Computed values

- dried amorphous SiO2, with strained, exposed Si and 1.4 free OH per nm², bis(cyclopentadienyl)ruthenium adsorbed, 1.45 nm² cell: ωB97M-V//r2SCAN+rVV10 (remark: not checked against measurements; one patch of a glass that a learned potential made; the slab has a lower form) molecular ΔE_ads (negative for binding) -0.85 eV
- amorphous TiO2 (4.1 OH per nm²) with Mo(NtBu)2(NMe2)2 chemisorbed at a surface O-H site as O-Mo(NtBu)2(NMe2)* after loss of one dimethylamine molecule, H2 adsorbed, A = 1.46 nm² per cell: ωB97M-V//r2SCAN+rVV10 (remark: not checked against measurements; one patch of a glass that a learned potential made; the precursor's own reaction is doubtful) molecular ΔE_ads (negative for binding) -0.22 eV
- (0001) surface of wurtzite CoO bearing 5.7 bridging OH groups per square nanometre, representing cobalt native oxide, tetrakis(dimethylamido)hafnium adsorbed on a full inhibitor layer of 3-hexyne (bound by hexyne + H* → C6H11*; 2.8 per nm²), A = 1.40 nm² per cell: r2SCAN+rVV10 (remark: not checked against measurements) molecular ΔE_ads (negative for binding) -0.61 eV
- clean (100)-oriented TiN surface, Si2Cl6 adsorbed on a full inhibitor layer of butanethiol (bound by BuSH → C4H9S* + ½ H2; 5.6 per nm²), less one molecule per cell,, A = 1.78 nm² per cell: rev-vdW-DF2//r2SCAN+rVV10 (remark: not checked against measurements; the reference layer relaxed to a lower form) molecular ΔE_ads (negative for binding) -0.41 eV
- bare β-Mo2N(001), MoO2Cl2 adsorbed, A = 1.44 nm² per cell: RPBE//r2SCAN+rVV10 (remark: not checked against measurements; its electronic state is in doubt; r2SCAN+rVV10's magnetism here may be an artefact; the slab has a lower form) molecular ΔE_ads (negative for binding) -3.26 eV
- amorphous MoO3 slab with a surface OH density of 4.1 per nm², modeling the native oxide on molybdenum, bis(ethylcyclopentadienyl)ruthenium adsorbed on a full inhibitor layer of 3-hexyne (bound by hexyne + H* → C6H11*; 2.7 per nm²), A = 1.46 nm² per cell: rev-vdW-DF2//r2SCAN+rVV10 (remark: not checked against measurements; one patch of a glass that a learned potential made) molecular ΔE_ads (negative for binding) -0.59 eV
- clean Mo(110), bis(cyclopentadienyl)dimethylhafnium adsorbed, A = 1.12 nm² per cell: r2SCAN+rVV10 (remark: the adsorbed molecule has a nearly broken bond) molecular ΔE_ads (negative for binding) -2.18 eV
- clean Pt(111), MoO2Cl2 adsorbed on a full inhibitor layer of butanal (bound by butanal → C4H7O* + ½ H2; 5.4 per nm²), A = 1.67 nm² per cell: r2SCAN+rVV10 (remark: not checked against measurements; the reference layer relaxed to a lower form) molecular ΔE_ads (negative for binding) -0.41 eV
- amorphous HfO2 with 6.7 OH per nm², MoCl5 adsorbed on a full inhibitor layer of butanethiol (bound by BuSH + OH* → C4H9S* + H2O; 3.3 per nm²), less one molecule per cell,, 1.19 nm² cell: rev-vdW-DF2//r2SCAN+rVV10 (remark: not checked against measurements; includes a rearrangement of the surface; one patch of a glass that a learned potential made) molecular ΔE_ads (negative for binding) -1.50 eV
- H/4H-SiC(0001) (one H on every first-layer Si), tricarbonyl(trimethylenemethane)ruthenium adsorbed, A = 0.98 nm² per cell: r2SCAN+rVV10 (remark: not checked against measurements; on the hexagonally stacked one of this polytype's two terraces) molecular ΔE_ads (negative for binding) -0.34 eV
- amorphous Si3N4 with 4.3 NH2 and 4.3 NH per nm², carrying the product of CoCp(CO)2 → Co(C5H5)(CO)* + CO, H2 adsorbed, A = 1.16 nm² per cell: optB88-vdW//r2SCAN+rVV10 (remark: not checked against measurements; one patch of a glass that a learned potential made; the precursor's own reaction is doubtful; the slab has a lower form) molecular ΔE_ads (negative for binding) -0.12 eV
- amorphous InGaZnO4 with 6.9 OH per nm², bis(cyclopentadienyl)ruthenium adsorbed, 1.16 nm² cell: ωB97M-V//r2SCAN+rVV10 (remark: not checked against measurements; one patch of a glass that a learned potential made; the slab has a lower form) molecular ΔE_ads (negative for binding) -1.03 eV
- bare Cu(111), bis(ethylcyclopentadienyl)ruthenium adsorbed on a full inhibitor layer of butanoic acid (bound by nPrCOOH → C4H7O2* + ½ H2; 6.1 per nm²), 1.48 nm² cell: r2SCAN+rVV10 (remark: not checked against measurements) molecular ΔE_ads (negative for binding) -0.52 eV
- clean Ru(0001), tetrakis(dimethylamido)hafnium adsorbed on a full inhibitor layer of octylphosphonic acid (bound by OctPO3H2 → PC8H18O3* + ½ H2; 5.7 per nm²), less one molecule per cell,, A = 1.57 nm² per cell: optB88-vdW//r2SCAN+rVV10 (remark: not checked against measurements; the reference layer relaxed to a lower form) molecular ΔE_ads (negative for binding) -1.01 eV
- bare TiC(100), tricarbonyl(trimethylenemethane)ruthenium adsorbed, 1.21 nm² cell: RPBE//r2SCAN+rVV10 (remark: not checked against measurements; a lower, reacted state exists) molecular ΔE_ads (negative for binding) 0.65 eV
- amorphous WO3 with 4.1 OH per nm² (a model of tungsten's native oxide), HfCl4 adsorbed on a full inhibitor layer of trimethoxy(propyl)silane (bound by Si(nPr)(OMe)3 + H* → SiC5H13O2* + CH4O; 2.0 per nm²), less one molecule per cell,, 1.46 nm² cell: HSE06-D3(BJ)//r2SCAN+rVV10 (remark: not checked against measurements; one patch of a glass that a learned potential made) molecular ΔE_ads (negative for binding) -1.62 eV